DFT results

1. amorphous-phase SiO2, θ(F) = 4.1 nm⁻², etch step (*O)SiF3 + Cl2(g) → *OCl + SiClF3(g) (Cl2 breaking the last Si-O back bond; once the site has reacted with 2 HF), at a site where one Si atom starts bonded to F at 1.56, F at 1.57, F at 1.57, O at 1.60 Å, 1.45 nm² cell: RPBE//r2SCAN+rVV10 (remark: not checked against measurements; one patch of a glass that a learned potential made; one site of one small amorphous model; the surface is metastable, as it has a lower form) adsorption energy before reaction (negative if bound) 0.23 eV, reaction energy at infinite separation of both reactants and products 1.26 eV, lowest reaction energy found among the sites, separated reactants to separated products 0.94 eV, reaction energy to the adsorbed products, referenced to the separated reactants, excluding desorption 1.63 eV
2. AlN(10-10), with one NH2 on each top Al and one H on each top N, reaction NH2* + H2O2 → OOH* + NH3 (surface group's replacement), 0.93 nm² cell: r2SCAN+rVV10 (remark: not checked against measurements) reactant adsorption energy (negative if bound) -0.86 eV, reaction energy ΔE at the best site sampled, with reactants and products at infinite separation -0.99 eV
3. (0001) surface of LaF3, ligand transfer F* + Al(CH3)3 → CH3* + AlF(CH3)2, which hands CH3 to a top La atom (originally bonded to 9 F; already with 1 CH3 in place of as many F), 1.33 nm² cell: HSE06-D3(BJ)//r2SCAN+rVV10 (remark: not checked against measurements) adsorption energy before reaction (negative if bound) -1.57 eV, reaction energy to the adsorbed products, referenced to the separated reactants, excluding desorption -0.30 eV
4. Si(110) with a single hydrogen atom chemisorbed on each first-layer silicon atom, etch step (*Si)Si(OH)3 + H2O(g) → *SiH + Si(OH)4(g) (H2O breaking the last Si-Si back bond; once the site has reacted with 2 H2O), 1.25 nm² cell: HSE06-D3(BJ)//r2SCAN+rVV10 with a ωB97M-V cluster correction (remark: not checked against measurements) reactant adsorption energy (negative if bound) -0.46 eV
5. TiN(100) clean surface, reaction SiH3(NiPr2) → SiH3* + NiPr2* (dissociative adsorption), 1.16 nm² cell: rev-vdW-DF2//r2SCAN+rVV10 (remark: not checked against measurements; its electronic state is in doubt) adsorption energy before reaction (negative if bound) -1.34 eV, overall reaction energy, from the separated reactants to the product -0.08 eV
6. Ge(100)-(2×1), with one Cl on each dimer atom, etch step (*Ge)2GeCl2 + H2O(g) → (*Ge)GeCl2(OH) + *GeH (H2O breaking the Ge-Ge back bond; once the site has reacted with 1 Cl2), 1.28 nm² cell: r2SCAN+rVV10 (remark: not checked against measurements; includes the strain of a crowded layer) reactant adsorption energy (negative if bound) -0.46 eV, energy of the product state with respect to the non-interacting reactants -0.55 eV
7. fluorinated α-Al2O3(0001), θ(F) = 15.3 nm⁻², ligand transfer F* + SiBr4 → Br* + SiFBr3, which hands Br to a top Al atom (originally bonded to 3 O and 3 F), 1.37 nm² cell: r2SCAN+rVV10 (remark: not checked against measurements) adsorption energy before reaction (negative if bound) -0.36 eV, overall reaction energy for the lowest-energy surface structure found, separated reactants to separated products 0.89 eV
8. β-Si3N4(0001) with 6.0 × 10¹⁴ OH/cm² and 6.0 × 10¹⁴ NH/cm², etch step (*N)2Si(OH)2 + H2O(g) → (*N)Si(OH)3 + *NH (H2O breaking the Si-N back bond; once the site has reacted with 1 H2O; the site also has a dative bond to *NH2), 1.50 nm² cell: r2SCAN+rVV10 (remark: not checked against measurements; the surface is metastable, as it has a lower form) reactant adsorption energy (negative if bound) -0.77 eV
9. MgCl2(10-14), ligand transfer Cl* + BBr3 → Br* + BClBr2, which hands Br to a top Mg atom (originally bonded to 5 Cl), 1.56 nm² cell: RPBE//r2SCAN+rVV10 (remark: not checked against measurements) adsorption energy before reaction (negative if bound) 0.31 eV, reaction energy at infinite separation of both reactants and products -0.04 eV, reaction energy to the adsorbed products, referenced to the separated reactants, excluding desorption 0.13 eV, product desorption energy -0.18 eV
10. surface-fluorinated monoclinic ZrO2(-111) (F coverage: 18.0 atoms/nm²), ligand transfer F* + AlCl(CH3)2 → Cl* + AlF(CH3)2, which hands Cl to a top Zr atom (originally bonded to 5 F and 3 O; already with 2 Cl in place of as many F), 1.33 nm² cell: r2SCAN+rVV10 (remark: not checked against measurements; the starting surface has a lower form; the surface is metastable, as it has a lower form) adsorption energy before reaction (negative if bound) -1.46 eV, reaction energy to the adsorbed products, referenced to the separated reactants, excluding desorption -1.02 eV